First-principles data

r²SCAN+rVV10 run on bare Cu(111) slab, reaction SiPh(OMe)3 → SiPh(OMe)2* + OMe* (SiPh(OMe)3 = trimethoxy(phenyl)silane), in-plane cell area 1.48 nm² finished: Si–O separation at the saddle point for the bond that breaks = 2.32 Å, lower limit on the imaginary-mode wavenumber at the TS = 109 cm⁻¹
transition-state theory on ωB97M-V//r²SCAN+rVV10 with a CCSD(T) cluster correction run on Si(111) with one H on each top Si atom, etch step (*Si)GeCl3 + HF(g) → *SiH + GeCl3F(g) (HF breaking the last Ge-Si back bond), 1.15 nm² slab cell (remark: r2SCAN+rVV10 missed its lab check on barriers) finished: log10(rate/s⁻¹) per free site, from the gas at 1 Torr and 25 °C = -38.1, log10(rate/s⁻¹) per free site, from the gas at 1 Torr and 250 °C = -20.5, log10(rate/s⁻¹) per free site, from the gas at 1 Torr and 600 °C = -11.1, log10 of the rate coefficient in s⁻¹ for crossing the activation barrier from the adsorbed state, 25 °C = -32.1, log10 of the rate coefficient in s⁻¹ for crossing the activation barrier from the adsorbed state, 250 °C = -13.4
optB88-vdW//rev-vdW-DF2 run on CHC(O)NC adsorbed on Ru(10-15) (remark: the same calculation in rev-vdW-DF2 missed its lab check) finished: ΔEf [CH4(g)/NH3(g)/H2O(g)/H2(g) reference] = 3.88 eV
HSE06 on r²SCAN+rVV10 geometries run on polar orthorhombic (Pca21) Hf0.5Zr0.5O2 with Sc on 3.12% of the cation sites and Ta on 3.12% of the cation sites, stress-free, one quasi-random Hf15Zr15ScTaO64 cell, lowest unconstrained path found for polarization reversal in 32 formula units finished: calculated band gap (at the transition state) = 5.44 eV
optB88-vdW//r²SCAN+rVV10 run on bare W(110) slab, reaction [C5H7O2]* + Ru(tmm)(CO)3 → [C5H7O2]Ru(tmm)(CO)2* + CO (Ru(tmm)(CO)3 = tricarbonyl(trimethylenemethane)ruthenium) at a full inhibitor layer of acetylacetone (enol) (bound by Hacac → C5H7O2* + ½ H2; 2.7 per nm²), in-plane cell area 1.48 nm² (remark: not checked against measurements) finished: reaction energy before product desorption, relative to the separated reactants = 0.73 eV, ΔEr for non-interacting reactants going to non-interacting products = 2.22 eV
transition-state theory on r²SCAN+rVV10 run on vitreous HfSiO4, one H2O molecule, passing through a ring of 2 Hf, 5 Si and 7 O at one periodic cell's bottleneck, centred 1.82 Å from the nearest atom of the undisturbed structure, closest contact 1.77 Å between H of the gas and O of the glass (remark: not checked against measurements; a learned potential made the glass; for the intact gas, which may also react with the glass; uncertain by an order of magnitude or more; a real film may be far more permeable) finished: log10 permeability coefficient (mol m⁻¹ s⁻¹ Pa⁻¹) for that cell at 200 °C, dilute gas = -18.2, log10 permeability coefficient (mol m⁻¹ s⁻¹ Pa⁻¹) for that cell at 400 °C, dilute gas = -17.4, log10 permeability coefficient (mol m⁻¹ s⁻¹ Pa⁻¹) for that cell at 900 °C, dilute gas = -16.4
a mean-field microkinetic model on RPBE//rev-vdW-DF2 (worse than guessing on published processes) run on Mo thermal ALD on Mo(110) with MoO2I2 as the precursor and Al(CH3)3 as the co-reactant, doses: 10 Pa for 2 s then 100 Pa for 10 s, with 5 s purges (remark: this model missed its lab check; saturation is unsure, as dense layers rebuild the surface; no growth of Mo, with solid C favoured; that may be false, as this functional puts deposition too far uphill) finished: net per-cycle Mo growth at 100 °C = 0.00 atoms/nm²
DFT (r2SCAN) run on wurtzite GaN with Zn on 25% of the cation sites and Nb on 12.5% of the cation sites, stress-free, one quasi-random Ga30Zn12Nb6N48 cell, lowest unconstrained path found for polarization reversal in 48 formula units (remark: not checked against measurements) finished: ferroelectric switching barrier = 81.1 meV per formula unit
PBEsol ΔSCF on HSE06 geometries run on HfO2/SiO2 on Si(110), O atom (bonded to 2 Si at 1.64 to 1.67 Å and 1 Hf at 2.21 Å; 0.5 Å into the amorphous SiO2 from the SiO2/HfO2 interface nearest the channel's upper face) in a stack (remark: atoms' shifts narrowly missed their lab check; one small model of the interface) finished: shift in oxygen 1s binding energy from the average for atoms inside the amorphous SiO2 layer atop the channel = 0.76 eV, O 1s binding energy shift due to initial-state effects, relative to the line averaged over the interior of the amorphous SiO2 film on the channel's upper side = 0.86 eV, final-state (FS) part of the oxygen 1s photoemission shift, measured from the average line inside the amorphous SiO2 atop the channel = -0.10 eV
DFT (r2SCAN) run on amorphous InGaZnO4 of low density (4.75 g/cm³), Ga atom (bonded to 4 O; 2.70 Å from the defect) at interstitial H (charge -1; as a hydroxyl; nearest metals Ga at 2.3 Å, Zn at 2.5 Å, Ga at 2.7 Å, Ga at 2.8 Å and Zn at 3.0 Å) (remark: such values missed their lab check; a learned potential made the glass; it may ionize in a larger cell; metals trap two of the electrons, and in HSE06 such forms are almost never as stable as charge +1; includes a lasting rearrangement of the glass) finished: ⁷¹Ga C_Q = 18.5 MHz, quadrupole asymmetry parameter η = 0.82
optB88-vdW//rev-vdW-DF2 run on dissociation of adsorbed CH into adsorbed C and H atoms on Ir(111) with 7.8 preadsorbed CH per nm², slab cell with a surface area of 1.03 nm² (remark: not checked against measurements) finished: reaction energy E_rxn, non-interacting separate adsorbates = 0.89 eV
HSE06 on r²SCAN geometries run on amorphous indium gallium zinc oxide with an atomic ratio of In:Ga:Zn = 2:1:2, In atom (neighbours O at 2.08, 2.09, 2.11, 2.28 and 2.34 Å; nearest metal Zn at 3.04 Å; 4.16 Å from the defect) at an O vacancy (charge +1; the missing O was bonded to 1 In and 3 Zn; nearest metals Zn at 1.5 Å, Zn at 2.1 Å, In at 2.5 Å, Zn at 3.5 Å and Ga at 3.6 Å) (remark: a learned potential made the glass; it may ionize in a larger cell; this form is never the stable one in HSE06) finished: Ns↑ − Ns↓ in the atom's PAW sphere = 0.003 electrons, p-orbital spin population in the atom's PAW sphere = 0.000 electrons, d-orbital spin population in the atom's PAW sphere = 0.000 electrons
DFT (r2SCAN) run on Mo2N (I41/amd), free-standing 0.43 nm thick (100) film, 2 atomic layers, 300 K, current along [001] (remark: not checked against measurements) finished: G_ball/W (ΔEF = -0.2 eV) = 4.30 G₀/nm, G_ball/W (ΔEF = -0.1 eV) = 5.28 G₀/nm, G_ball/W (ΔEF = +0.1 eV) = 5.02 G₀/nm, G_ball/W (ΔEF = +0.2 eV) = 4.18 G₀/nm
LAK on r²SCAN geometries run on amorphous In-Ga-Zn oxide (In:Ga:Zn = 4:2:3), O atom (bonded to 3 In and 1 Zn; 2.83 Å from the defect) at interstitial H (charge -1; as a hydroxyl; nearest metals Zn at 2.4 Å, In at 2.6 Å, In at 2.6 Å, In at 3.0 Å and In at 3.0 Å) (remark: such values missed their lab check; a learned potential made the glass; it may ionize in a larger cell; metals trap two of the electrons, and in HSE06 such forms are almost never as stable as charge +1; includes a lasting rearrangement of the glass) finished: electric quadrupole coupling constant C_Q of the O-17 nucleus = -4.36 MHz
r²SCAN+rVV10 run on pristine TiN(100), reaction Ru(tmm)(CO)3 → Ru(tmm)(CO)2* + CO* (Ru(tmm)(CO)3 = tricarbonyl(trimethylenemethane)ruthenium) at a full inhibitor layer of pyridine (bound by pyridine → C5H4N* + ½ H2; 4.5 per nm²), less one molecule per cell,, in-plane cell area 1.78 nm² finished: dTS(Ru–C), reacting atoms = 2.82 Å, dTS(C–Ti), reacting atoms = 3.59 Å
DFT (r2SCAN) run on ScAl (Pm-3m), O_i migration, highest saddle point along the three-dimensional migration path, O adjacent to 1 Al and 2 Sc finished: closest O-Al contact = 1.76 Å, closest O-Sc contact = 2.01 Å, distance from O to the nearest ideal Al lattice site = 1.38 Å, jump length of O = 2.38 Å